monoclinic TiCl3 (C2/c, no. 15)
functional: PBEsol+DMFT
largest long-lived d-shell local moment in the paramagnetic state: 0.948 μB
largest instantaneous d-electron local moment: 1.422 μB

monoclinic Ti5CrN6 (C2/m, no. 12)
functional: PBEsol+DMFT
remark: not the ground state
largest long-lived d-shell local moment in the paramagnetic state: 1.107 μB
largest instantaneous d-electron local moment: 2.033 μB

rhombohedral LiLa2FeO6 (R-3, no. 148)
functional: PBEsol+DMFT
remark: not the ground state
largest long-lived d-shell local moment in the paramagnetic state: 2.818 μB
largest instantaneous d-electron local moment: 3.087 μB

monoclinic Ca2MnSbO6 (C2/m, no. 12)
functional: PBEsol+DMFT
remark: not the ground state
largest long-lived d-shell local moment in the paramagnetic state: 3.894 μB
largest instantaneous d-electron local moment: 3.973 μB

thortveitite-type Sc2Ge2O7, Cu_Ge center, 25% Cu
functional: PBEsol+DMFT
largest long-lived d-shell local moment in the paramagnetic state: 0.536 μB
largest instantaneous d-electron local moment: 1.016 μB

monoclinic Nb3Ru5Co2Ag2 (Pm, no. 6), Ag_Ru^0 center (next to 2 Co, 4 Nb and 6 Ru), 24-atom cell
functional: PBEsol+DMFT
largest long-lived d-shell local moment in the paramagnetic state: 0.413 μB
largest instantaneous d-electron local moment: 1.738 μB

tetragonal BaLaFeO4 (I4mm, no. 107)
functional: PBEsol+DMFT
largest long-lived d-shell local moment in the paramagnetic state: 4.631 μB
largest instantaneous d-electron local moment: 4.664 μB

rhombohedral Hf2Nb2TiC5 (R3m, no. 160), Ag_Ti center, 1 in 4
functional: PBEsol+DMFT
largest long-lived d-shell local moment in the paramagnetic state: 0.077 μB
largest instantaneous d-electron local moment: 1.647 μB

monoclinic NbSnS2Se2 (C2/m, no. 12), 2D slab, 1 layer
functional: PBEsol+DMFT
largest long-lived d-shell local moment in the paramagnetic state: 0.223 μB
largest instantaneous d-electron local moment: 1.679 μB
quasi-particle mass in units of the bare band mass: 1.149

Rh3Al4 (R-3m), neutral Rh vacancy (11-fold site), 28-atom cell
functional: PBEsol+DMFT
largest long-lived d-shell local moment in the paramagnetic state: 0.047 μB
largest instantaneous d-electron local moment: 1.118 μB

tetragonal WRh (P4/mmm, no. 123)
functional: PBEsol+DMFT
largest long-lived d-shell local moment in the paramagnetic state: 0.044 μB
largest instantaneous d-electron local moment: 1.266 μB
quasi-particle mass in units of the bare band mass: 1.042

monoclinic ordered Hf0.75Zr0.25S1.75Se0.25 (Pm, no. 6), Nb_Hf center (site 2 of 3), 1 in 6
functional: PBEsol+DMFT
largest long-lived d-shell local moment in the paramagnetic state: 0.456 μB
largest instantaneous d-electron local moment: 1.680 μB

PdF3 (P321)
functional: PBEsol+DMFT
largest long-lived d-shell local moment in the paramagnetic state: 1.092 μB
largest instantaneous d-electron local moment: 1.514 μB
quasi-particle mass in units of the bare band mass: 3.275

rhombohedral Fe4NiGa2 (R-3m, no. 166), v_Ga^0 center, 28-atom cell
functional: PBEsol+DMFT
largest long-lived d-shell local moment in the paramagnetic state: 2.175 μB
largest instantaneous d-electron local moment: 2.570 μB

tetragonal Fe14AlSi (P4/mmm, no. 123)
functional: PBEsol+DMFT
largest long-lived d-shell local moment in the paramagnetic state: 2.259 μB
largest instantaneous d-electron local moment: 2.570 μB

HP-Bi2O3, Pd_Bi center (5-fold site), 12.5% Pd
functional: PBEsol+DMFT
largest long-lived d-shell local moment in the paramagnetic state: 0.770 μB
largest instantaneous d-electron local moment: 1.198 μB